{"compound": "reactant complex of the gas-phase oxygen transfer Ni(CO)3 + N2O → NiO(CO)3 + N2", "system": "total electron spin 0", "method": "ωB97X-D3(BJ)", "N-O internuclear distance for the bond broken in going from reactants to products [Å]": 1.18, "Mayer bond order of the N–O bond broken in the reaction": 1.87, "distance between the Ni and O atoms that become bonded in the reaction [Å]": 4.35, "Ni-O Mayer bond order (bond formed by the reaction)": 0.00}
{"compound": "transition state of the gas-phase oxygen transfer Ir(C2H4)Cp + N2O → IrO(C2H4)Cp + N2", "system": "on the singlet surface", "method": "ωB97X-D3(BJ)", "remark": "spin-contaminated", "breaking N–O bond length [Å]": 1.27, "Mayer bond order for the N-O bond being cleaved": 1.23, "forming Ir–O bond length [Å]": 2.07, "Mayer bond order of the forming Ir-O bond": 0.44}
{"compound": "nickel monoaluminide", "space_group": "No. 221", "system": "N-O pair (both atoms off-center substitutionals on Ni sites), CsCl prototype, 108 atoms in the defect-free supercell", "method": "r²SCAN", "remark": "the two sharing one site, which wasn't tried, may be lower", "d(N–O) in the lowest-energy structure found [Å]": 2.72}
{"compound": "product complex of the gas-phase oxygen transfer RhCl(CO) + N2O → RhOCl(CO) + N2", "system": "total spin 1", "method": "ωB97X-D3(BJ)", "N-O internuclear distance for the bond broken in going from reactants to products [Å]": 2.77, "Mayer bond order of the N–O bond broken in the reaction": 0.00, "distance between the Rh and O atoms that become bonded in the reaction [Å]": 1.76, "Rh-O Mayer bond order (bond formed by the reaction)": 1.48}
{"compound": "transition state of the gas-phase oxygen transfer Ru(C2H5)Cp(CO) + N2O → RuO(C2H5)Cp(CO) + N2", "system": "triplet-state reaction, step 1 out of 2", "method": "ωB97X-D3(BJ)", "N-O internuclear distance for the bond broken in going from reactants to products [Å]": 1.24, "Mayer bond order of the N–O bond broken in the reaction": 1.34, "distance between the Ru and O atoms that become bonded in the reaction [Å]": 2.27, "Ru-O Mayer bond order (bond formed by the reaction)": 0.27}
{"compound": "reactant complex of the gas-phase oxygen transfer Rh(acac)(CO) + N2O → RhO(acac)(CO) + N2", "system": "singlet; acac: acetylacetonate", "method": "ωB97X-D3(BJ)", "N-O internuclear distance for the bond broken in going from reactants to products [Å]": 1.18, "Mayer bond order of the N–O bond broken in the reaction": 1.84, "distance between the Rh and O atoms that become bonded in the reaction [Å]": 4.28, "Rh-O Mayer bond order (bond formed by the reaction)": 0.03}